Relaxed structures from a DFT study of the recoil ejection of Cl from the surface of initially bare α-Al2O3(0001), then modified (added HCl: 0.7 per nm²)

They can include metastable forms, forms that only their symmetry keeps from distorting, and reference structures, such as a clean host or a free molecule. Many lattices were held, and may come from another functional. Learned potentials proposed many of the starting structures, and made any amorphous part.

A slab (56 Al, 1 Cl, 1 H and 84 O atoms), relaxed in r2SCAN with the first 35 atoms held:
142
Lattice="12.5758 0 0 -6.2879 10.891 0 0 0 23.4" pbc="T T F"
Al 0.001 0 2
Al 8.085 1.556 2
Al 3.594 3.112 2
Al -0.897 4.668 2
Al 7.187 6.224 2
Al 2.696 7.78 2
Al -1.796 9.335 2
O 11.002 0.59 2.137
O 1.299 1.069 2.137
O 3.871 1.453 2.137
O 6.511 2.146 2.137
O 9.383 2.625 2.137
O -0.621 3.009 2.137
O 2.019 3.702 2.137
O 4.892 4.181 2.137
O 7.464 4.565 2.137
O -2.472 5.258 2.137
O 0.401 5.737 2.137
O 2.972 6.121 2.137
O 5.612 6.814 2.137
O -4.091 7.293 2.137
O -1.519 7.677 2.137
O 1.121 8.369 2.137
O 3.994 8.848 2.137
O 6.565 9.233 2.137
O -3.37 9.925 2.137
O -0.498 10.404 2.137
O 2.074 10.789 2.137
Al 5.391 1.038 3.002
Al 0.899 2.594 3.002
Al 8.984 4.149 3.002
Al 4.492 5.705 3.002
Al 0.001 7.261 3.002
Al -4.491 8.817 3.002
Al 3.594 10.373 3.002
Al 2.696 0.518 3.279
Al 10.781 2.071 3.276
Al 6.286 3.632 3.279
Al 1.8 5.187 3.278
Al -2.694 6.746 3.28
Al 5.389 8.3 3.281
Al 0.899 9.851 3.28
O 4.276 0.062 4.282
O 6.788 0.556 4.279
O 9.591 0.94 4.281
O -0.212 1.623 4.275
O 2.304 2.118 4.28
O 5.105 2.488 4.28
O 7.874 3.172 4.285
O 10.385 3.675 4.288
O 0.617 4.048 4.276
O 3.384 4.727 4.28
O 5.904 5.224 4.29
O 8.693 5.598 4.287
O -1.121 6.282 4.288
O 1.398 6.782 4.281
O 4.206 7.148 4.274
O 6.97 7.845 4.278
O -3.092 8.34 4.28
O -0.292 8.71 4.281
O 2.475 9.402 4.283
O 4.993 9.899 4.277
O -4.778 10.272 4.279
Al -0.001 0.004 5.173
Al 8.077 1.542 5.163
Al 3.601 3.112 5.179
Al -0.883 4.67 5.175
Al 7.187 6.239 5.183
Al 2.698 7.777 5.174
Al -1.8 9.335 5.18
Al 8.982 4.148 5.55
Al 5.382 1.03 5.588
Al 0.919 2.592 5.574
Al 4.491 5.704 5.588
Al -0.001 7.267 5.59
Al -4.498 8.826 5.587
Al 3.591 10.359 5.613
O 3.806 8.723 6.441
O 8.38 0.131 6.493
O 11.173 0.499 6.451
O 1.106 0.982 6.479
O 3.875 1.661 6.479
O 6.682 2.032 6.468
O 9.208 2.529 6.499
O -0.598 3.229 6.451
O 2.195 3.592 6.478
O 4.711 4.081 6.48
O 7.507 4.747 6.519
O -2.331 5.125 6.518
O 0.202 5.639 6.479
O 2.978 6.319 6.475
O 5.791 6.695 6.479
O 8.292 7.204 6.471
O -1.518 7.884 6.482
O 1.29 8.259 6.474
O 6.563 9.449 6.468
O -3.2 9.819 6.477
O -0.679 10.308 6.484
Al 10.832 2.083 7.367
Al 2.68 0.517 7.477
Al 6.276 3.622 7.492
Al 1.798 5.19 7.478
Al -2.705 6.769 7.492
Al 5.362 8.321 7.476
Al 0.92 9.846 7.501
Al 8.048 1.531 7.728
Al 2.695 7.797 7.749
Al 3.588 3.109 7.759
Al -0.899 4.668 7.772
Al 7.168 6.252 7.77
Al -1.794 9.344 7.759
Al 6.246 10.877 7.761
Al 8.964 4.182 8.474
O 6.956 0.448 8.633
O -0.429 1.535 8.601
O 2.466 2.003 8.625
O 5.109 2.687 8.628
O 7.704 3.052 8.611
O 10.529 3.51 8.587
O 0.615 4.239 8.624
O 3.192 4.633 8.626
O 6.059 5.116 8.622
O 8.696 5.842 8.618
O -1.3 6.193 8.629
O 1.571 6.674 8.613
O 4.206 7.363 8.624
O 6.771 7.773 8.624
O -2.928 8.249 8.627
O -0.279 8.918 8.63
O 2.321 9.324 8.59
O 5.105 9.794 8.575
O -4.795 10.485 8.622
O -2.207 10.862 8.629
O 9.604 1.069 8.712
Al 5.38 1.031 8.808
Al 0.89 2.58 8.782
Al 4.485 5.707 8.794
Al 0 7.262 8.8
Al -4.504 8.832 8.807
Al 3.606 10.211 9.314
H 9.764 1.658 9.469
Cl 3.614 10.457 11.421
